Simulation summary

Formula, Symmetry, Method, net magnetization [μB per atom]
Na2NiFeO4, #10, r2SCAN meta-GGA, 0.4
CaY2Se4, #227, DFT (PBE), 0.0
Be2FeO3, #8, r2SCAN meta-GGA, 0.0
Mo2P3, P-6m2, r2SCAN meta-GGA, 0.0